- HfO2 [Pca21], Mg on Hf's site next to Mg on Hf's site, charge -1, spin 1/2, about C1 symmetry, nucleus: Hf with 7 O at 2.04 to 2.30 Å, 2.3 Å from the atom with the most spin: DD-PBE0 on HSE06 geometries (remark: this charge is never the stable one; the electron may be partly the host's own) net spin on the atom (in its Voronoi cell) -0.005 electrons